Simulation summary

Compound  Symmetry  System  Method  V/N [Å³/atom]
trigonal GaAl2BN4  P3m1  under 6 GPa pressure  GGA-PBEsol  9.4